* Al replacing Co at the Σ11 (113)[1-10] STGB in fluorite-structure CoSi2, X_Co substitutional at the GB, distance to GB plane 3.6 Å, one X atom per 0.94 nm²: r²SCAN (remark: not checked against measurements) impurity segregation energy with respect to a substitutional lattice site in bulk CoSi2 (negative if bound) -0.29 eV
* As substituting for Si at the coincidence interface of Si-terminated CoSi2(111) with Ta-terminated WC-type TaN(0001), one solute atom per 0.86 nm², matched at 7:12 surface cells, rotated by 10.9°, TaN strained by -2.2% and -2.2%: GGA-PBEsol (remark: not checked against measurements; an idealized interface, with no sites tried inside the TaN) ΔE_seg for the lowest-energy segregation site, bulk CoSi2 substitutional reference (negative = attractive) -0.40 eV